the third transition state in the aqueous cleavage of the Si-Si bond of SiH(OH)2-SiH3 (a cluster model of silicon) by OH⁻ with N(CH3)4⁺ (3 further explicit waters, etchant at 1 mol/L, its parts already together, associative path; at this point: H transfer) was studied in B3LYP-D4/C-PCM, where its Si(central)–Si(leaving) bond length equals 4.158 angstrom and its imaginary-mode frequency νi (magnitude) equals 1105 cm^-1.

the intermediate in the aqueous cleavage of the Si-Si bond of SiH(OH)-SiH2 in the ring SiH(OH)(SiH2)5 (a cluster model of amorphous silicon) by water (3 further explicit waters, in pure water, direct path with no adduct; at this point: with the bond broken and a new group on the center) was studied in B3LYP-D4/C-PCM, where its Si(central)–Si(leaving) bond length equals 4.343 angstrom.